Simulation summary

We ran r²SCAN+rVV10 on monoclinic ZrWS5 (zirconium tungsten sulfide) (space group #7) and found that its formation energy is -1.16 eV/atom.
When hexagonal Ti2Zn3Si (titanium zinc silicide) (space group #194) is calculated with DFT-r2SCAN, the formation energy is -0.34 eV/atom.
We ran r²SCAN+rVV10 on trigonal intermetallic Ag3Sn5Bi2 (space group #156) and found that its formation energy is 0.03 eV/atom.
We ran DFT-r2SCAN on monoclinic ZrMoO4 (zirconium molybdenum oxide) (space group #14) and found that its formation energy is -2.88 eV/atom.
When monoclinic BiFeO3 (bismuth iron oxide) (space group #9) is calculated with r²SCAN+rVV10, the formation energy is -1.45 eV/atom.
When orthorhombic BaCuO2 (barium cuprate) (space group #62) is calculated with r²SCAN+U, the formation energy is -1.89 eV/atom.
We ran r²SCAN+rVV10 on monoclinic Co2BPSe6 (space group #14) and found that its formation energy is -0.33 eV/atom.
We ran DFT-r2SCAN on trigonal SrNb2S6 (strontium niobium sulfide) (space group #162) (treated as non-magnetic) and found that its formation energy is -1.30 eV/atom.
When monoclinic MgSc2Te4 (magnesium scandium telluride) (space group #12) is calculated with r²SCAN+rVV10, the formation energy is -1.30 eV/atom.
When monoclinic BiGeSe4 (space group #12) is calculated with r²SCAN+rVV10, the formation energy is -0.25 eV/atom.
We ran r²SCAN+U on orthorhombic ZrTiVO6 (zirconium titanium vanadium oxide) (space group #33) and found that its formation energy is -3.18 eV/atom.
When trigonal PdAs2S4 (space group #143) is calculated with r²SCAN+rVV10, the formation energy is -0.18 eV/atom.
We ran r²SCAN+rVV10 on NaCo2InIr2S8 (space group P-1) and found that its formation energy is -0.53 eV/atom.
We ran r²SCAN+rVV10 on Rb2LiSc3S6 (space group P-3m1) and found that its formation energy is -2.02 eV/atom.
We ran DFT-r2SCAN on monoclinic ZrSnGe (zirconium tin germanide) (space group #12) and found that its formation energy is -0.51 eV/atom.
We ran DFT-r2SCAN on monoclinic KNiMoO4F (space group #15) and found that its formation energy is -2.14 eV/atom.